rev-vdW-DF2 gives PdPtTeSe3 (space group Pc, #7) (+3% isotropic strain within the (001) plane) a calculated E_gap of 0.0 eV.

SevenNet-l3i5 (machine-learned potential) predicts that ordered Cd0.5Zn0.5SnO3 (space group R3, #146) has a C44 of 20.71 GPa, an isotropic Poisson ratio (VRH) of 0.370, a longitudinal sound velocity v_l (polycrystalline) of 5.184 km s⁻¹, a transverse sound velocity v_t of the polycrystalline aggregate of 2.357 km s⁻¹ and a Debye temperature from elastic constants of 338.7 K.